Calculated properties

r2SCAN+D3(BJ) run on Cu4HfZrSe6 (Pm, No. 6) finished: computed bandgap = 0.5 eV
r²SCAN run on SrIrNi (Imma, No. 74), under uniaxial strain of -1.6% in the [100] direction finished: atomic volume = 18 Å3/atom
HISS+SOC run on K2Tl3 (I4/mmm, No. 139) finished: atomic volume = 38 Å3/atom
r2SCAN+D3(BJ) run on C5H12N2S (P2_1/c, No. 14), at 1 GPa (remark: doubtful) finished: me* = 3.32 m_0
GGA-PBEsol run on Ni3Au2Zn3 (P-4m2, No. 115), under uniaxial strain of +1.5% in the [001] direction finished: computed bandgap = 0.0 eV
r2SCAN+D3(BJ)-ATM run on TiZnSn (P6_3/mmc, No. 194) finished: ΔHf = -0.1 eV atom⁻¹
rev-vdW-DF2 run on LuFeNO (P4/mmm, No. 123), 90° spiral spin structure finished: magnetic moment per atom = 0.0 μ_B/atom
DFT-LDA run on MgGa3 (Pm-3m, No. 221) (remark: without LO-TO splitting) finished: highest phonon wavenumber at q = 0 (without LO–TO splitting) = 231 1/cm